Calculated properties

Ba4Pt2Au5 (P2/m) by DFT (r2SCAN) → first-neighbor distance r(Pt–Pt) 2.65 Å, shortest Pt–Au distance 2.71 Å, first-neighbor distance r(Au–Au) 2.76 Å, shortest Ba–Pt distance 3.21 Å, shortest Ba–Au distance 3.33 Å
Y2Te3 (P-1, No. 2) by r²SCAN+rVV10 → average Bader volume of Y 16.3 Å³, average Bader volume of Te 47.3 Å³
Mo3Ta13 (Amm2, No. 38) by DFT (r2SCAN) → per-atom electron population of the occupied Ta(5d) states 4.0, occupied Ta 5d band centre relative to EF -1.82 eV, per-atom electron population of the occupied Mo(4d) states 5.3, occupied Mo 4d band centre relative to EF -2.00 eV
Ga11Cs8 (R-3c, No. 167) by DFT (r2SCAN) → average Bader volume of Cs 45.2 Å³, average Bader volume of Ga 32.6 Å³
AlCu5Ge (P4/mmm, No. 123) by DFT (r2SCAN) → size of the Ge NMR quadrupolar coupling CQ 33.6 MHz, highest Ge NQR frequency 5.59 MHz
CuCa2O3 (Immm, No. 71) by DFT (r2SCAN) → hole effective mass along [010] 0.30 m0, effective hole mass along the crystallographic c axis 3.0 m0, hole effective mass along the a axis 29 m0
Ag4MgCa2Sr (R-3m, No. 166) by DFT (r2SCAN) → rigidity modulus 9.0 GPa, Young's modulus 24.7 GPa, Poisson's ratio 0.37, mass per unit volume 5.19 g/cc, bulk modulus (K) 27.1 GPa, universal anisotropy factor AU 0.68
AgPd8Si2 (Immm, No. 71) by DFT (r2SCAN) → N(EF) 0.36 per eV per atom